Calculated properties

Formula  Case  Theory  Remark  IR intensity per cell with the field normal to the surface [km/mol]
amorphous HfO2 with 6.7 OH/nm²  band of the O-H stretch of hydrogen-bonded OH bonded to two Hf (the higher in wavenumber of 2 such; one mode per cell), 1.2 nm² cell  r2SCAN+rVV10  not checked against measurements; one small patch, and a learned potential made the glass  10